According to r²SCAN+rVV10, the reaction O-H* + O-Hf(OtBu)3* → (O)2Hf(OtBu)2* + tBuOH (later ligand exchange; following O-H* + Hf(OtBu)4 → O-Hf(OtBu)3* + tBuOH; the grafted Hf is bonded to two O of the surface) on m-HfO₂(-111) surface with mixed hydroxylation, 2.3 bridging and 2.3 terminal OH per nm² (surface supercell of 1.31 nm²) (remark: may be largely strain; other bonds change too) has a ZPE contribution to the reaction energy, taken to the separated products of 0.00 eV.